La$_{2}$CoGa$_{10}$ (I4/mmm, no. 139) was studied in SOGGA, where its average volume per atom equals 18.2 Å3/atom. C$_{10}$H$_{10}$Br$_{2}$N$_{2}$ (P-1, no. 2) (at a pressure of 2 GPa) was studied in r2SCAN+D3(BJ) (remark: doubtful), where its hole eff. mass (directional harmonic avg.) equals 2.583 m0.